Calculated properties

compound; space group; case; theory; remark; result
UPtSn; P-62m; (10-10) surface, 6.3 Å film; BLYP+SOC; -; "DOS within ~0.2 eV of EF 1.979 states/eV per atom; maximum local spin moment 2.247 Bohr magnetons; maximum absolute local orbital moment 2.635 Bohr magnetons"
Fe₃Ni; Immm; (100) facet, 8.6 Å thick film; r2SCAN meta-GGA; -; "DOS within ~0.2 eV of EF 0.821 states/eV per atom; spin polarization near the Fermi level -66.43 %; maximum local spin moment 3.115 Bohr magnetons"
Zr₂O; -; (010)-oriented slab, around 8 Å in thickness; PBEsol+SOC; -; DOS within ~0.2 eV of EF 1.204 states/eV per atom
Sr₂PdIn₂; -; (001)-oriented slab, ≈11-Å-thick layer with the outermost In substituted by Ga, indices in the ordered crystal's lattice basis; r2SCAN meta-GGA; -; DOS within ~0.2 eV of EF 0.660 states/eV per atom
Y₂SnC; R3̄m; (112̄0) facet, 7.2 Å thick film; r2SCAN+D3(BJ); doubtful; DOS within ~0.2 eV of EF 0.307 states/eV per atom
Ta₃W; R3̄m; (0001) facet, 4.7 Å thick film; r2SCAN meta-GGA; -; DOS within ~0.2 eV of EF 1.075 states/eV per atom
SrCaPtAu; -; (110)-oriented slab, ~8 Å thick, outermost Au replaced by Cu; DFT (PBEsol); doubtful; DOS within ~0.2 eV of EF 0.436 states/eV per atom
Fe₃Sn; Pm3̄m; (111) facet, 4.3 Å thick film; DFT-LDA; -; "DOS within ~0.2 eV of EF 1.122 states/eV per atom; spin polarization near the Fermi level -70.72 %; maximum local spin moment 2.423 Bohr magnetons"